Relaxed structures from a DFT study of Ti substituting for Co at the Σ5 (310)[001] symmetric tilt grain boundary in fluorite CoSi2

They can include metastable forms and reference structures, such as a clean host or a free molecule. Learned potentials proposed many of the starting structures, and made any amorphous part.

A bicrystal and its third vector (Co57Si116Ti), relaxed in r2SCAN:
174
Lattice="10.6311 0 -0.0016 0 8.4046 -0.0102 -0.0037 -0.03 24.8296" pbc="T T T"
Co 2.729 0.781 0.028
Si 3.653 7.068 0.005
Co 8.012 0.841 0.062
Si 0.059 6.961 0.963
Si 1.294 2.664 1.145
Si 9.3 2.701 1.14
Si 6.722 2.501 1.176
Si 3.933 2.686 1.156
Co 5.467 6.506 1.214
Co 7.838 4.4 1.835
Si 4.04 0.042 1.97
Si 6.634 0.029 1.979
Si 9.233 0.231 1.963
Si 1.421 0.252 1.95
Co 2.624 4.32 1.97
Co 5.314 1.774 2.723
Co 10.605 1.845 2.801
Si 1.355 5.99 2.821
Si 9.26 5.996 2.783
Si 3.971 5.966 2.87
Si 6.68 6.005 3
Si 9.242 3.527 3.611
Co 2.649 7.715 3.632
Si 1.33 3.507 3.659
Si 3.98 3.47 3.665
Si 6.618 3.48 3.655
Co 8.004 7.723 3.67
Co 10.596 5.185 4.447
Si 1.307 0.978 4.496
Si 3.988 0.983 4.492
Si 6.631 0.977 4.499
Si 9.317 0.995 4.516
Co 5.302 5.15 4.55
Co 2.642 2.647 5.335
Co 7.969 2.66 5.317
Si 1.308 6.863 5.327
Si 3.975 6.864 5.331
Si 9.314 6.874 5.344
Si 6.639 6.876 5.363
Co 5.306 0.147 6.183
Co 10.626 0.136 6.195
Si 3.944 4.333 6.184
Si 6.671 4.346 6.184
Si 9.299 4.349 6.175
Si 1.312 4.355 6.151
Si 1.311 1.826 7.031
Si 3.954 1.803 7.037
Si 6.662 1.813 7.049
Si 9.295 1.833 7.04
Co 2.632 6.041 7.017
Co 7.989 6.057 7.018
Co 5.315 3.504 7.822
Co 0.013 3.529 7.867
Si 1.29 7.694 7.894
Si 3.97 7.71 7.854
Si 6.636 7.714 7.872
Si 9.314 7.723 7.909
Si 3.981 5.179 8.649
Si 6.626 5.197 8.631
Co 2.586 0.955 8.747
Si 1.337 5.194 8.708
Si 9.318 5.213 8.678
Co 7.987 0.974 8.774
Si 3.967 2.667 9.432
Si 9.305 2.693 9.54
Si 1.308 2.692 9.574
Si 6.616 2.704 9.565
Co 5.301 6.846 9.585
Co -0.001 6.911 9.658
Si 3.949 0.107 10.333
Co 7.975 4.396 10.281
Si 6.62 0.106 10.368
Co 2.73 4.342 10.383
Si 1.289 0.23 10.557
Si 9.282 0.239 10.563
Co 5.197 1.812 11.13
Si 1.384 6.027 11.144
Si 9.192 6.098 11.138
Si 6.631 5.927 11.169
Si 3.934 6.078 11.153
Co 10.567 2.058 11.379
Si 1.831 3.136 12.118
Si 8.8 3.369 12.108
Si 4.269 3.749 12.169
Co 6.559 3.609 12.254
Si 3.371 1.262 12.385
Si 6.988 1.347 12.42
Co 2.63 7.542 12.451
Co 7.878 7.631 12.452
Si 10.601 1.302 13.398
Si 1.464 5.831 13.522
Si 9.138 5.891 13.519
Co 5.166 1.837 13.614
Si 6.631 5.669 13.559
Si 3.947 5.852 13.571
Ti 0.011 3.806 13.934
Co 2.747 3.96 14.212
Co 8.02 4.042 14.326
Si 1.431 8.142 14.426
Si 9.159 8.15 14.429
Si 4.003 8.335 14.384
Si 6.555 8.328 14.383
Co 0.006 6.449 15.149
Co 5.305 6.576 15.144
Si 1.479 2.272 15.269
Si 9.145 2.291 15.285
Si 6.619 2.412 15.274
Si 3.976 2.366 15.405
Co 2.669 0.605 16.117
Co 7.92 0.626 16.086
Si 1.406 4.847 16.064
Si 4.003 4.869 16.056
Si 6.639 4.88 16.067
Si 9.244 4.868 16.1
Co 0.015 3.159 16.77
Si 1.307 7.341 16.911
Si 4.018 7.36 16.942
Si 6.6 7.363 16.933
Si 9.303 7.359 16.903
Co 5.318 3.219 16.978
Si 9.297 1.489 17.748
Co 2.666 5.682 17.735
Si 1.318 1.479 17.761
Si 4.003 1.481 17.802
Si 6.619 1.494 17.779
Co 7.953 5.703 17.756
Si 9.304 3.982 18.532
Si 1.314 3.982 18.552
Si 3.978 4.021 18.643
Si 6.644 4.033 18.64
Co 5.314 8.199 18.645
Co 10.625 8.205 18.566
Co 2.639 2.317 19.437
Co 7.977 2.331 19.438
Si 1.334 6.519 19.433
Si 9.296 6.527 19.436
Si 3.975 6.518 19.486
Si 6.654 6.533 19.487
Si 9.298 0.637 20.234
Co 10.606 4.809 20.214
Si 1.343 0.605 20.259
Si 3.992 0.661 20.319
Si 6.639 0.662 20.306
Co 5.304 4.839 20.355
Si 1.267 3.101 21.08
Si 9.323 3.114 21.104
Si 3.913 3.185 21.125
Si 6.684 3.184 21.13
Co 2.655 7.378 21.187
Co 8.027 7.408 21.178
Si 6.734 5.649 21.917
Si 1.303 5.676 21.856
Si 9.33 5.66 21.924
Co 10.621 1.306 21.973
Co 5.304 1.567 22.052
Si 3.939 5.601 22.074
Co 2.442 3.98 22.794
Si 4.02 8.252 22.796
Si 6.646 8.257 22.769
Co 8.069 3.993 22.866
Si 9.345 8.043 23.003
Si 1.344 8.058 22.993
Si 1.4 2.106 23.531
Si 9.239 2.121 23.522
Si 6.721 2.29 23.6
Si 3.927 2.48 23.608
Co 5.439 6.5 23.553
Co 0.071 6.223 23.716
Co 10.6 3.667 24.371
Si 6.368 4.575 24.639
Co 4.03 4.729 24.659
Si 1.787 5.084 24.812
Si 8.864 5.236 24.759
Si 7.24 7.083 24.805
